Calculated properties

r²SCAN+U shifted to the HSE06 gap predicts that Fe1 O8 P2 Pa1 [P-1, triclinic] has an energy at which direct absorption first reaches 1 per micrometre of 3.77 eV, a calculated absorption onset energy minus bandgap of 0.82 eV, an energy at which direct absorption first reaches 10 per micrometre of 3.82 eV, a coefficient of direct absorption for 589 nm light of 0.00 per μm and a theoretical maximum power conversion efficiency of a 0.5 μm thick solar cell from direct absorption of 0.8 %. r²SCAN predicts that Co1 Pt8 [I4/mmm, tetragonal] has a G of 86.7 GPa, a Young's modulus E of 234 GPa, a ν of 0.35, a density of 20 g/cm³, a B of 260 GPa and a universal anisotropy factor AU of 0.36. HSE06 predicts that Cl8 Cr1 Pb2 Sr1 [P2/m, monoclinic] has a calculated minimum direct band gap of 3.06 eV and a calculated E_gap with SO coupling of 3.03 eV. r²SCAN+rVV10 predicts that F4 Sb1 [P21/c, monoclinic] has an average Bader volume of Sb of 12.3 Å³ and an average Bader volume of F of 15.0 Å³.